Simulation summary

Compound	System	Method	Remark	Interlayer shear mode of rigid layers [cm-1]	Interlayer breathing mode of rigid layers [cm-1]
antiparallel bilayer of WSi2N4 in AbBcBbA CbBaBbC stacking	sites lettered from the bottom, anions in capitals	optB86b-vdW	not checked against measurements	7.9	25.8